MnAl2O4 spinel (space group Fd-3m) was studied in r²SCAN+U, where its rms vibrational amplitude of manganese along a single axis at T = 0 K equals 0.040 Å, its rms vibrational amplitude of aluminum along a single axis at T = 0 K equals 0.043 Å and its rms vibrational amplitude of oxygen along a single axis at T = 0 K equals 0.050 Å.

Within r2SCAN, Nd2S3 (space group Pnma) (evaluated at temperature T = 600 K) is found to have a κ_L along a of 1.3 W m-1 K-1, a κ_ph ∥ b of 1.9 W m-1 K-1 and a κ_lat (c axis) of 1.1 W m-1 K-1.

β-Ca3Al2N4 (evaluated at temperature T = 300 K) was studied in r2SCAN, where its frequency below which phonons contribute 50% of κ_L equals 84 cm^-1 and its frequency below which phonons contribute 90% of κ_L equals 273 cm^-1.

Within r²SCAN+SOC, WO3 (space group Pnma) (remark: The undoped crystal's own electrons and holes change the coefficient by 10 μV/K or more up to 10¹⁹ per cm³ at 900 K, and the second set's often at heavier doping and lower temperature too. Those values hang on the gap, and on giving electrons and holes the same relaxation time. r2SCAN usually makes a gap too narrow. HSE06 gives these bands a gap of 1.95 eV) is found to have an intrinsic a-axis thermopower at 900 K of -597 uV/K, an undoped b-axis Seebeck coefficient at 900 K of -646 uV/K and a Seebeck coefficient S_c of the undoped material at 900 K of -592 uV/K.

CuGeIrS4 (space group Imma) was studied in r2SCAN (remark: without LO-TO splitting), where its highest Γ-point phonon frequency equals 418 cm^-1.

Electrons in YTiO3F (space group C2/m) was studied in r²SCAN+SOC (remark: The electrons are so heavy that they may hop rather than move in bands, which the calculation assumes), where its S (900 K, doping 1e+18 cm⁻³) equals -799 uV/K, its S (900 K, doping 1e+19 cm⁻³) equals -601 uV/K, its S (900 K, doping 1e+20 cm⁻³) equals -402 uV/K and its S (900 K, doping 1e+21 cm⁻³) equals -200 uV/K.

Within HSE06+SOC, free holes in Ba3B6O11F2 (space group P2_1) (remark: The holes are so heavy that they may hop rather than move in bands, which the calculation assumes) is found to have a S (600 K, doping 1e+18 cm⁻³) of 762 uV/K, a S (600 K, doping 1e+19 cm⁻³) of 563 uV/K, a S (600 K, doping 1e+20 cm⁻³) of 364 uV/K and a S (600 K, doping 1e+21 cm⁻³) of 157 uV/K.

Within r²SCAN+U and HSE06, PbCrO(BO3) (space group Pnma) is found to have an electronic contribution to the dielectric constant of 4.37, an ε_0 − ε_∞ of 6.38, a refraction index of 2.09, a refractive index anisotropy (Δn) of 0.152, a normal-incidence reflectivity from ε_∞ of 0.124 and a clamped-ion polarisability of 10.8 Å³ per formula unit.

Within HSE06+SOC, free holes in LaPdP (space group P6_3/mmc) is found to have a (PF/τ)_max (300 K) of 1.6 ×10¹⁰ W/(m K² s), a (PF/τ)_max (600 K) of 4.9 ×10¹⁰ W/(m K² s) and a (PF/τ)_max (900 K) of 8.2 ×10¹⁰ W/(m K² s).

Within r2SCAN, Sc4ZrN5 (space group Immm) is found to have a resistivity ρ_a at T = 300 K of 15 uOhm cm, a ρ (I ∥ b) at 300 K of 13 uOhm cm and a ρ_c(300 K) of 22 uOhm cm.

BiMnWO6 (space group Cc) was studied in r²SCAN+U, where its specific heat c_v at 298 K equals 0.319 J/g·K.

N-type conduction in Ag3InAl2Se6 (space group I-4) was studied in HSE06+SOC, where its (PF/τ)_max (300 K) equals 1.6 ×10¹⁰ W/(m K² s), its (PF/τ)_max (600 K) equals 4.2 ×10¹⁰ W/(m K² s) and its (PF/τ)_max (900 K) equals 7.2 ×10¹⁰ W/(m K² s).